Simulation summary

- α-cristobalite SiO2(101) with 4.9 NH2 per nm², reaction N-H* + HfCp(NMe2)3 → N-Hf(NMe2)3* + CpH (HfCp(NMe2)3 = (cyclopentadienyl)tris(dimethylamido)hafnium), 1.63 nm² cell: r2SCAN+rVV10 (remark: the slab has a lower form; the surface is metastable, as it has a lower form) H–C separation at the saddle point for the bond that forms 1.26 Å, Hf–N separation at the saddle point for the bond that forms 2.25 Å, N–H separation at the saddle point for the bond that breaks 1.55 Å, TS imaginary frequency (lower bound) 581 cm-1
- amorphous MoO3 with 4.1 OH per nm² (a model of molybdenum's native oxide), reaction O-H* + Ru(PhEt)(Et-chd) → O-Ru(Et-chd)(PhEt·H)* (Ru(PhEt)(Et-chd) = (1-ethyl-1,4-cyclohexadiene)(ethylbenzene)ruthenium), 1.46 nm² cell: r2SCAN+rVV10 (remark: one patch of a glass that a learned potential made) H–C separation at the saddle point for the bond that forms 1.26 Å, Ru–O separation at the saddle point for the bond that forms 2.05 Å, O–H separation at the saddle point for the bond that breaks 1.40 Å, TS imaginary frequency (lower bound) 764 cm-1
- non-crystalline RuO₂ skin on Ru(0001) carrying 3.8 OH groups per nm² (native oxide of ruthenium, modelled), reaction O-H* + Ru(EtCp)2 → O-Ru(EtCp)* + EtCpH (Ru(EtCp)2 = bis(ethylcyclopentadienyl)ruthenium), 1.57 nm² of surface per supercell: r2SCAN+rVV10 (remark: one patch of a glass that a learned potential made) H–C separation at the saddle point for the bond that forms 1.37 Å, Ru–O separation at the saddle point for the bond that forms 2.11 Å, O–H separation at the saddle point for the bond that breaks 1.25 Å, TS imaginary frequency (lower bound) 1345 cm-1
- amorphous WO3 with 4.1 OH per nm² (a model of tungsten's native oxide), carrying the product of O-H* + Ru(EtCp)(NC4H4) → O-Ru(EtCp)* + pyrrole, reaction Ru(EtCp)* + H2 → RuH* + EtCpH, 1.46 nm² cell: r2SCAN+rVV10 (remark: one patch of a glass that a learned potential made; the reference surface relaxed to a lower form) H–C separation at the saddle point for the bond that forms 1.10 Å, Ru–H separation at the saddle point for the bond that forms 1.57 Å, transition-state distance of the cleaved H-H bond 2.77 Å, TS imaginary frequency (lower bound) 73 cm-1
- hydroxylated rutile SnO₂(110) with terminal and bridging OH at 4.7 and 4.7 per nm² respectively, reaction O-H* + HfCp(NMe2)3 → O-Hf(NMe2)3* + CpH (with further changes of bonds; HfCp(NMe2)3 = (cyclopentadienyl)tris(dimethylamido)hafnium), 1.29 nm² of surface per supercell: r2SCAN+rVV10 (remark: sensitive to the slab's thickness) H–C separation at the saddle point for the bond that forms 1.21 Å, Hf–O separation at the saddle point for the bond that forms 2.28 Å, O–H separation at the saddle point for the bond that breaks 1.44 Å, TS imaginary frequency (lower bound) 42 cm-1
- amorphous Si3N4 with 4.3 NH2 and 4.3 NH per nm², carrying the product of N-H* + CoCp2 → N-Co(C5H5)* + CpH, reaction Co(C5H5)* + H2 → CoH* + CpH, 1.16 nm² of surface per supercell: r2SCAN+rVV10 (remark: one patch of a glass that a learned potential made; the precursor's own reaction is doubtful; the reference surface relaxed to a lower form; the slab has a lower form) H–C separation at the saddle point for the bond that forms 1.36 Å, Co–H separation at the saddle point for the bond that forms 1.46 Å, transition-state distance of the cleaved H-H bond 2.18 Å, TS imaginary frequency (lower bound) 429 cm-1
- amorphous Al2O3 with 7.2 OH per nm², reaction C8H11O2Si* + H* → C6H6 + C2H6O2Si* at a full inhibitor layer of trimethoxy(phenyl)silane (bound by SiPh(OMe)3 + H* → SiC8H11O2* + CH4O; 1.8 per nm²), 1.11 nm² cell: r2SCAN+rVV10 (remark: one patch of a glass that a learned potential made; the slab has a lower form) H–C separation at the saddle point for the bond that forms 1.09 Å, Si–C separation at the saddle point for the bond that breaks 2.45 Å, O–H separation at the saddle point for the bond that breaks 2.12 Å, TS imaginary frequency (lower bound) 100 cm-1
- amorphous TiO2 with 4.1 OH per nm², carrying the product of Mo(C6H6)2 → Mo(C6H6)* + C6H6, reaction Mo(C6H6)* + H2 → MoH(C6H6·H)*, 1.46 nm² cell: r2SCAN+rVV10 (remark: one patch of a glass that a learned potential made; the precursor's own reaction is doubtful; the reference surface relaxed to a lower form) H–C separation at the saddle point for the bond that forms 1.34 Å, Mo–H separation at the saddle point for the bond that forms 1.75 Å, transition-state distance of the cleaved H-H bond 2.07 Å, TS imaginary frequency (lower bound) 84 cm-1
- dimerized Si(100)-(2×1) slab bearing one NH₂ per dimer along one side of the row and one H per dimer along the other, reaction Si-H* + Hf(MeCp)2Me(OMe) → Si-Hf(MeCp)2(OMe)* + CH4 (Hf(MeCp)2Me(OMe) = methoxo(methyl)bis(methylcyclopentadienyl)hafnium), 1.18 nm² of surface per supercell: r2SCAN+rVV10 H–C separation at the saddle point for the bond that forms 1.34 Å, Hf–Si separation at the saddle point for the bond that forms 4.14 Å, Si–H separation at the saddle point for the bond that breaks 2.00 Å, Hf–C separation at the saddle point for the bond that breaks 2.41 Å, TS imaginary frequency (lower bound) 1002 cm-1
- AlN(0001), with NH2 on three in four of the top Al atoms and NH3 on the rest, carrying the product of Ru(chd)(CO)3 → Ru(chd)(CO)2* + CO, reaction Ru(chd)(CO)2* + H2 → RuH(CO)2(chd·H)*, 1.00 nm² of surface per supercell: r2SCAN+rVV10 (remark: the polar slab has an unscreened field; the surface rearranged as it relaxed) H–C separation at the saddle point for the bond that forms 1.55 Å, Ru–H separation at the saddle point for the bond that forms 1.72 Å, transition-state distance of the cleaved H-H bond 1.10 Å, TS imaginary frequency (lower bound) 1030 cm-1
- a-HfO₂ (6.7 OH/nm²), reaction C4H11O3Si* + H* → C4H10 + H2O3Si* at a full inhibitor layer of butyltrihydroxysilane (bound by Si(nBu)(OH)3 + OH* → SiC4H11O3* + H2O; 4.2 per nm²), 1.19 nm² of surface per supercell: r2SCAN+rVV10 (remark: one patch of a glass that a learned potential made; other bonds change too) H–C separation at the saddle point for the bond that forms 1.21 Å, Si–C separation at the saddle point for the bond that breaks 2.11 Å, O–H separation at the saddle point for the bond that breaks 1.68 Å, TS imaginary frequency (lower bound) 339 cm-1
- clean W(110), reaction C6H5* + H2O → C6H6 + OH* at a full inhibitor layer of C6H6 (bound by C6H6 → C6H5* + ½ H2; 2.7 per nm²), 1.48 nm² of surface per supercell: r2SCAN+rVV10 H–C separation at the saddle point for the bond that forms 1.43 Å, O–H separation at the saddle point for the bond that breaks 1.19 Å, smallest of the 10 scissile carbon–tungsten bond distances at the transition state 2.19 Å, longest of the 10 scissile C–W bond lengths in the TS geometry 3.99 Å, TS imaginary frequency (lower bound) 1065 cm-1, zero-point energy correction to the transition-state energy relative to the separated reactants -0.01 eV
- clean Cu(111), reaction C6H9* + H2O → BuCCH + OH* at a full inhibitor layer of 1-hexyne (bound by BuCCH → C6H9* + ½ H2; 6.1 per nm²), 1.48 nm² of surface per supercell: r2SCAN+rVV10 H–C separation at the saddle point for the bond that forms 1.25 Å, O–H separation at the saddle point for the bond that breaks 1.37 Å, smallest of the 3 scissile carbon–copper bond distances at the transition state 1.97 Å, longest of the 3 scissile C–Cu bond lengths in the TS geometry 2.12 Å, TS imaginary frequency (lower bound) 1022 cm-1, zero-point energy correction to the transition-state energy relative to the separated reactants -0.03 eV